First-principles data

orthorhombic UO2Br (space group Cmcm, No. 63), nanosheet, 2-layer stack by HSE06+D3(BJ) -> CBM depth below vacuum 5.38 eV
orthorhombic VNb2TaO8 (space group Imm2, No. 44), (010) facet, d_slab = 3.4 Å by DFT-r2SCAN (remark: not the ground state) -> CBM depth below vacuum 5.07 eV
rhombohedral CaPuO4 (space group R-3m, No. 166), (11-20) facet, d_slab = 7.7 Å by DFT-r2SCAN -> CBM depth below vacuum 4.48 eV
monoclinic Na2Cu2ZrS4 (space group C2/m, No. 12), (001) facet, d_slab = 6.5 Å by DFT-HSE06 -> CBM depth below vacuum 2.21 eV
monoclinic ordered MoS1.5Te0.5 (space group C2/m, No. 12), nanosheet, 3-layer stack by HSE12s (remark: doubtful) -> CBM depth below vacuum 3.66 eV
tetragonal Hg2SiTe4 (space group I-42m, No. 121), (101) facet, d_slab = 5.6 Å by DFT-r2SCAN -> CBM depth below vacuum 3.74 eV
orthorhombic Na4TlI5 (space group Immm, No. 71), (010) facet, d_slab = 13.2 Å by HISS+SOC (remark: doubtful: the step to a band edge, which was taken from another method's bands, may not hold here) -> CBM depth below vacuum 2.33 eV
tetragonal Cs2SnCl2At2 (space group I4/mmm, No. 139), (100) facet, d_slab = 13.9 Å by DFT-PBEsol -> CBM depth below vacuum 2.97 eV
monoclinic ordered GaTe0.375Se0.625 (space group Cm, No. 8), nanosheet, layer number N = 1 by rVV10 (remark: doubtful) -> CBM depth below vacuum 4.53 eV
trigonal tristrontium dibismuthide (Sr3Bi2) (space group P-3m1, No. 164), (11-20) facet, d_slab = 14.1 Å by SCAN+rVV10 -> CBM depth below vacuum 3.11 eV
orthorhombic Ca3TaN3 (space group Cmcm, No. 63), (001) facet, d_slab = 5.1 Å by HISS -> CBM depth below vacuum 1.78 eV
CdHfF6, (001) film, about 8 Å thick, with Cl for the outermost F by DFT-PBEsol -> CBM depth below vacuum 4.67 eV
orthorhombic vanadium(V) oxide (space group Pmmn, No. 59), (100) facet, d_slab = 5.3 Å by SG4 -> CBM depth below vacuum 5.67 eV; vs measured: V2O5 (Pmmn): electron affinity = 6.46 eV
trigonal GaAl2N2P (space group P3m1, No. 156), (11-20) facet, d_slab = 5.0 Å by HISS -> CBM depth below vacuum 3.67 eV
Hf3Ti2Se8Te2, sheet by DFT-HSE06 -> CBM depth below vacuum 5.00 eV
hexagonal magnesia (MgO) (space group P63mc, No. 186), (10-10) facet, d_slab = 11.3 Å by DFT-HSE06 -> CBM depth below vacuum 2.57 eV; vs measured: MgO (Fm-3m): electron affinity = 1.2 eV
orthorhombic Ag2HgGeS2Te2 (space group Fmm2, No. 42), (110) facet, d_slab = 12.0 Å by DFT-r2SCAN -> CBM depth below vacuum 4.26 eV
orthorhombic Sc2TiO5 (space group Cmcm, No. 63), (001) facet, d_slab = 20.0 Å by r2SCAN+D3(BJ) -> CBM depth below vacuum 4.04 eV
Fr2Tl3I5 (space group C2/m), (010) surface, 7.6 Å film by DFT-PBEsol -> CBM depth below vacuum 2.18 eV
monoclinic Ga2AlB2As5 (space group Cm, No. 8), (010) facet, d_slab = 7.4 Å by DFT-r2SCAN -> CBM depth below vacuum 4.22 eV
trigonal CdZn3S2Te2 (space group P3m1, No. 156), (11-20) facet, d_slab = 10.3 Å by r2SCAN+SOC -> CBM depth below vacuum 3.70 eV
GaAlAsSb (space group Pmc21), (010) surface, 21.6 Å film by DFT-HSE06 -> CBM depth below vacuum 4.11 eV
trigonal PbGeTeO6 (space group P312, No. 149), (11-20) facet, d_slab = 5.1 Å by DFT-PBEsol -> CBM depth below vacuum 4.13 eV
trigonal PbMn2Cl6 (space group P-31m, No. 162), (10-11) facet, d_slab = 12.4 Å by DFT-PBEsol -> CBM depth below vacuum 4.25 eV